crystal; space group; functional; remark; result
As7Cs6RbS15Si; #1; DFT-HSE06; -; calculated band gap 2.8 eV
GeO4Sn2; #135; DFT-r2SCAN; -; bulk modulus 80 GPa
CuZnGa2Si3BN8; Pc; DFT-HSE06; -; calculated band gap 3.6 eV
Nb2O3V; #123; DFT-r2SCAN; -; "density 6.67 g/cm³; energy above competing phases 38 meV/atom; cohesive energy 6.54 eV/atom; states at Fermi level 0.40 per eV per atom"
ThTaMoO6; Pna21; r²SCAN+U+rVV10; -; "largest atomic moment 1.70 μB; magnetisation 0.00 T; lead of parallel spins over the best other order -2 meV per magnetic atom"
Al4As4MgTe; #36; DFT-HSE06; -; "calculated least direct gap 2.10 eV; calculated band gap with spin-orbit coupling 1.99 eV"
Cs2K(0 0 1); #136; DFT-r2SCAN; perhaps lowered by a distortion; surface energy 0.1 J/m²
Ti4AlSb2; I4/mcm; DFT-r2SCAN; -; "shear modulus 55 GPa; Young's modulus 137 GPa"